harmonic transition-state theory on RPBE//rev-vdW-DF2 run on the reaction Ru(EtCp)(dmpd)* + O* → Ru(CH3C(CH2)CHC(CH2)CH2)(EtCp)* + OH* on Ru(10-15), dmpd: 2,4-dimethylpentadienyl (remark: the barrier may be far too high, as the path may not begin at the reactant's lowest pose) finished: log10 of the forward rate constant in s⁻¹ (200 °C, per site at unit coverages) = -16.0, log10 of the forward rate constant in s⁻¹ (300 °C, per site at unit coverages) = -11.2, log10 of the forward rate constant in s⁻¹ (400 °C, per site at unit coverages) = -7.8